Computed values

* ε-indium(II) selenide, atomically thin sheet, 2 monolayers: HSE06@PBE E_vac − E_VBM 5.99 eV
* monoclinic zirconium oxide (No. 14), (001) facet, 7.8 Å thick layer: HSE06@PBE E_vac − E_VBM 8.35 eV